Simulation summary

Fe2Ni [Pnma], (001) surface, 11.3 Å film by PBEsol+DMFT => largest lasting magnetic moment of any d shell in the paramagnetic regime 2.714 μB, largest instantaneous d-shell moment m_inst 2.872 μB
H2CoO2 [P-3m1], sheet, 1 layer by r²SCAN => calculated band gap 0.00 eV